| Crystal | Case | Functional | Remark | Result |
|---|---|---|---|---|
| CF3COOH adsorbed on amorphous Si2N2O with 1.7 NH2, 3.4 OH and 3.4 NH per nm² | coverage 0.85 per nm², intact | r2SCAN+rVV10 | one small patch, and a learned potential made the glass; the surface is metastable, as it has a lower form; at best metastable, as a reacted form is lower in r2SCAN+rVV10 | deformation energy of the surface 0.24 eV; deformation energy of the adsorbate 0.11 eV; interaction energy of the deformed adsorbate and surface -1.41 eV; nonlocal dispersion term of the adsorption energy -0.28 eV |
| P substituting for one Ni atom at a depth of 0.2 Å in Al/Ni-terminated NiAl(110) | relaxed P position: off-site | rev-vdW-DF2 | this method missed its lab check on pure metals | substitution energy (P taken from gaseous PH3 minus 3/2 H2, Ni returned to ferromagnetic solid Ni) 0.07 eV; segregation energy (from the like site 4.2 Å deep, negative if this site is favored) -1.82 eV |
| gas-phase dissociation Mo(SiMe3)F5⁺ (rearranged) → MoF5 + SiMe3⁺ | - | ωB97M-V//ωB97X-D3(BJ) | not checked against measurements | dissociation energy at 0 K 1.39 eV |
| gas-phase dissociative electron attachment e⁻ + GeMe3(OtBu) → GeMe2(OtBu) + CH3⁻ | - | ωB97M-V//ωB97X-D3(BJ) | not checked against measurements | thermochemical threshold energy at 0 K 3.33 eV |
| HfO<sub>2</sub>/SiO<sub>2</sub> gate stack on Si(001) | O atom (bonded to 1 Si at 1.61 Å and 2 Hf at 2.11 to 2.26 Å; 0.4 Å into the amorphous SiO2 from the SiO2/HfO2 interface nearest the channel's lower face) in a stack | PBEsol ΔSCF on HSE06 geometries | atoms' shifts narrowly missed their lab check; one small model of the interface | core-level O 1s binding-energy shift (relative to the mean line inside the amorphous SiO2 on the channel's upper face) -0.36 eV; initial-state part of the O 1s shift (relative to the mean line inside the amorphous SiO2 on the channel's upper face) 0.24 eV; final-state (screening) part of the O 1s shift (relative to the mean line inside the amorphous SiO2 on the channel's upper face) -0.60 eV |
| 4H-SiC | (Si<sub>C</sub>–C<sub>Si</sub>) defect complex, 4H polytype, charge 0, Cs symmetry, atom: the defect's Si, with 1 C and 3 Si as neighbours | r²SCAN | - | single-atom (Einstein) wavenumber (stiffest axis, with all other atoms held) 542 cm-1; single-atom (Einstein) wavenumber (middle axis, with all other atoms held) 492 cm-1; single-atom (Einstein) wavenumber (softest axis, with all other atoms held) 491 cm-1 |
| ZnO | v<sub>O</sub>, charge +1, spin 1/2, about C3v symmetry, nucleus: O with 4 Zn at 1.97 Å, 4.9 Å from the atom with the most spin, mean of 6 alike | HSE06 | this charge is never the stable one | principal ¹⁷O hyperfine value (smallest in size) -1.03 MHz; principal ¹⁷O hyperfine value (middle in size) -1.10 MHz; principal ¹⁷O hyperfine value (largest in size) -1.73 MHz; core-polarization part of the isotropic ¹⁷O hyperfine coupling 0.16 MHz |
| wurtzite GaN alloyed with Ca and Zr at 12.5% and 12.5% of the cation sites, respectively | unstressed, disorder represented by a single Ga<sub>36</sub>Ca<sub>6</sub>Zr<sub>6</sub>N<sub>48</sub> quasirandom cell | HSE06 | this method missed its lab check | computed band gap (counting any defect levels) 2.41 eV |